First-principles data

According to PBEsol ΔSCF on r²SCAN+rVV10 geometries, a surface In atom (bonded to 4 O, and to Cl of the adsorbate; 1.0 Å below the adsorbate-free surface's top heavy atom) beside intact adsorbed InCl3 on InGaZnO4 (amorphous, bare surface) (coverage 0.86 per nm²) (remark: its lab check passed, but had no case like this; one small patch, and a learned potential made the glass; its calibration, in a metal, may not carry over) has an In 3d5/2 binding energy (referenced to the vacuum level of the adsorbate-free surface, calibrated to one measured line) of 450.28 eV.